Q: What does optB88-vdW give for a (010) film of Nb5Ni (about 13 Å thick ({110} on the underlying cubic axes), with Ta for the outermost Nb)?
A: The vacuum work function is 4.38 eV.

Q: What does N12 give for the rhombohedral Ta7Cr6(10-11) surface [R-3m, no. 166] (8.4 Å thick layer) (remark: doubtful: it includes the strain energy of another functional's geometry)?
A: The surface formation energy is 3.31 J/m2.

Task: estimate the DFT-HSE06 result for a Cl dopant on a Se site (site 1 of 3) in rhombohedral La8Ge3Se5 [R-3m, no. 166] (site fraction 1/10).
Answer: substitution energy 0.78 eV

Q: What does PET-MAD-S 1.6 (machine-learned potential) give for Bi substituting for Sn (site 1 of 2) in Si2GeSn [R3m] (1 in 8)?
A: The substitution energy is 0.87 eV.